{"compound": "the reaction MoF5* → MoF4* + F* on Mo/N-terminated β-Mo2N(001)", "method": "r2SCAN+rVV10//rev-vdW-DF2", "remark": "this method puts whole depositions too far uphill; may include the slab's own magnetism", "reaction energy E_rxn, non-interacting separate adsorbates [eV]": -0.32}
{"compound": "the reaction (Cp)* → cyclo[CCHCHCHCH]* + H* on Si-terminated Mo3Si(110)", "method": "r2SCAN+rVV10//rev-vdW-DF2", "remark": "not checked against measurements", "reaction energy E_rxn, non-interacting separate adsorbates [eV]": 0.02}
{"compound": "CNH2* → CNH* + H* on Al/Ir-terminated IrAl(110)", "method": "optB88-vdW//rev-vdW-DF2", "remark": "not checked against measurements", "reaction energy E_rxn, non-interacting separate adsorbates [eV]": -0.18}
{"compound": "reaction Al(N(CH3)2)(C2H5)2* → Al(N(CH3)2)(C2H5)* + C2H5* on Al-terminated Al3Ti(110)", "method": "optB88-vdW//rev-vdW-DF2", "remark": "this method puts whole depositions too far uphill", "reaction energy E_rxn, non-interacting separate adsorbates [eV]": -0.15}
{"compound": "W (110), bare", "system": "reaction Ta(NMe2)5 → Ta(NMe2)4* + NMe2* (Ta(NMe2)5 = pentakis(dimethylamido)tantalum) at a full inhibitor layer of aniline (bound by aniline → C6H6N* + ½ H2; 2.0 per nm²), less one molecule per cell,, 1.48 nm² supercell", "method": "r2SCAN+rVV10", "remark": "not checked against measurements; a product has no bond to the surface, and might desorb", "E(adsorbed products) − E(separated reactants) [eV]": -1.27}
{"compound": "elementary step TiHF3* → TiF3* + H* on the Al-terminated (110) surface of γ-TiAl", "method": "rev-vdW-DF2", "remark": "this method puts whole depositions too far uphill", "reaction energy E_rxn, non-interacting separate adsorbates [eV]": 0.08}
{"compound": "the reaction Al(C2H5)(acac)* → Al(acac)* + C2H5* on Al/Ni-terminated NiAl(110)", "system": "acac: acetylacetonate", "method": "rev-vdW-DF2", "remark": "this method puts whole depositions too far uphill", "reaction energy E_rxn, non-interacting separate adsorbates [eV]": 0.60}
{"compound": "a-Al2O3 (7.2 OH/nm²)", "system": "reaction Mo(CO)6 → Mo(CO)5* + CO at a full inhibitor layer of butanoic acid (bound by nPrCOOH + OH* → C4H7O2* + H2O; 4.5 per nm²), less one molecule per cell,, 1.11 nm² supercell", "method": "HSE06-D3(BJ)//r2SCAN+rVV10", "remark": "not checked against measurements; one patch of a glass that a learned potential made; the reference layer relaxed to a lower form; the slab has a lower form", "E(adsorbed products) − E(separated reactants) [eV]": 0.98, "net reaction energy with reactants and products at infinite separation [eV]": 0.95}
{"compound": "C2H5* → C2H4* + H* on Al/Co-terminated CoAl(110)", "method": "rev-vdW-DF2", "remark": "not checked against measurements", "reaction energy E_rxn, non-interacting separate adsorbates [eV]": -0.72}
{"compound": "elementary step CHCHC* + * → CHC* + CH* on Mo(110)", "method": "rev-vdW-DF2", "remark": "not checked against measurements", "reaction energy E_rxn, non-interacting separate adsorbates [eV]": -0.91}
{"compound": "elementary step CH3CHCH* + * → CH3CCH* + H* on Ni(111)", "method": "r2SCAN+rVV10//rev-vdW-DF2", "remark": "not checked against measurements", "reaction energy E_rxn, non-interacting separate adsorbates [eV]": -0.60}
{"compound": "the reaction SiCl3* → SiCl2* + Cl* on Ir(111)", "method": "rev-vdW-DF2", "remark": "not checked against measurements", "reaction energy E_rxn, non-interacting separate adsorbates [eV]": -0.48}
{"compound": "SiO2(101) surface (α-cristobalite) bearing 4.9 OH/nm² as single silanols", "system": "reaction O-H* + Hf(NEt2)4 → O-Hf(NEt2)3* + HNEt2 (first ligand exchange), 1.63 nm² surface cell", "method": "rev-vdW-DF2//r2SCAN+rVV10", "remark": "not checked against measurements; other bonds change too", "net reaction energy including product desorption, from separated reactants to separated products [eV]": -2.53}
{"compound": "elementary step CH3NC(CH3)O* + * → CH3NC(CH2)O* + H* on Ru(10-11)", "method": "optB88-vdW//rev-vdW-DF2", "remark": "not checked against measurements", "reaction energy E_rxn, non-interacting separate adsorbates [eV]": -0.17}
{"compound": "C2H2(ads) → 2 CH(ads) on Rh(111) with 4.0 preadsorbed I atoms per nm²", "system": "surface cell area 1.01 nm²", "method": "RPBE//rev-vdW-DF2", "remark": "not checked against measurements", "reaction energy E_rxn, non-interacting separate adsorbates [eV]": -0.44}
{"compound": "the reaction OH* → H* + O* on Ru/Si-terminated CsCl-type RuSi(110)", "method": "r2SCAN+rVV10//rev-vdW-DF2", "remark": "not checked against measurements", "reaction energy E_rxn, non-interacting separate adsorbates [eV]": -0.17}
{"compound": "elementary step CH3C(CH)N* + * → CH3C(C)N* + H* on Al3Ta(110) with Al termination", "method": "optB88-vdW//rev-vdW-DF2", "remark": "not checked against measurements", "reaction energy E_rxn, non-interacting separate adsorbates [eV]": 0.45}
{"compound": "non-crystalline Si3N4 with 4.3 surface NH2 and 4.3 surface NH per square nanometer", "system": "reaction [C4H10O3Si]H* + HfCp(NMe2)3 → [C4H10O3Si]Hf(C5H5)(NMe2)2* + HNMe2 (HfCp(NMe2)3 = (cyclopentadienyl)tris(dimethylamido)hafnium) at a full inhibitor layer of butyltrihydroxysilane (bound by Si(nBu)(OH)3 + NH2* → SiC4H11O3* + NH3; 3.4 per nm²), 1.16 nm² supercell", "method": "ωB97M-V//r2SCAN+rVV10", "remark": "not checked against measurements; its edge-sharing tetrahedra may be unusually reactive; one patch of a glass that a learned potential made; the slab has a lower form", "E(adsorbed products) − E(separated reactants) [eV]": -1.00}
{"compound": "H/Si(001)-(2×1)", "system": "reaction H* + H* → H2(g) (recombinative desorption; both atoms leave one Si atom) with both atoms from the first of two neighbouring top atoms that aren't dimerised (SiH-H and SiH-H), 2.36 nm² surface cell", "method": "HSE06-D3(BJ)//r2SCAN+rVV10", "remark": "not checked against measurements", "E_rxn to fully separated products [eV]": 1.75, "E_rxn, adsorbed final state, no desorption [eV]": 1.84}
{"compound": "F loss from SiF2I2* to give SiFI2* and F* on Si-terminated C49-TiSi2(021) (a axis shortest, b axis longest)", "method": "r2SCAN+rVV10//rev-vdW-DF2", "remark": "not checked against measurements", "reaction energy E_rxn, non-interacting separate adsorbates [eV]": -0.72}
{"compound": "dissociation of surface-bound cyclo[CH2CH2CH2CHCH] into cyclo[CH2CH2CHCHCH]* and H* on TaSi2(10-12) terminated by Si", "method": "optB88-vdW//rev-vdW-DF2", "remark": "not checked against measurements", "reaction energy E_rxn, non-interacting separate adsorbates [eV]": 0.06}
{"compound": "chlorine transfer from adsorbed SiCl3F to the Si-terminated (10-11) surface of hexagonal MoSi2 to form adsorbed SiCl2F", "method": "rev-vdW-DF2", "remark": "not checked against measurements", "reaction energy E_rxn, non-interacting separate adsorbates [eV]": -0.86}
{"compound": "adsorbate-free amorphous InGaZnO4", "system": "etch step *In + *OH + HCl(g) → *In-Cl + H2O(g) (HCl turning OH into H2O, with its Cl going to In; once the site has reacted with 1 HCl), 1.16 nm² surface cell", "method": "RPBE//r2SCAN+rVV10", "remark": "not checked against measurements; one patch of a glass that a learned potential made; other bonds change too; the reference surface relaxed to a lower form", "reaction energy ΔE = E(separated products) − E(separated reactants) [eV]": -0.25, "energy of reaction from the isolated reactants to the adsorbed products, without desorption [eV]": -1.09, "E_des(product) [eV]": 0.84}
{"compound": "a-HfO2 (6.7 OH/nm²)", "system": "reaction O-H* + HfCp(NMe2)3 → O-Hf(C5H5)(NMe2)2* + HNMe2 (HfCp(NMe2)3 = (cyclopentadienyl)tris(dimethylamido)hafnium) at a full inhibitor layer of butylamine (bound by BuNH2 + OH* → C4H10N* + H2O; 4.2 per nm²), 1.19 nm² supercell", "method": "HSE06-D3(BJ)//r2SCAN+rVV10", "remark": "not checked against measurements; a surface atom is drawn up, over an unknown barrier; one patch of a glass that a learned potential made; the separated products may be too high", "net reaction energy with reactants and products at infinite separation [eV]": 1.74}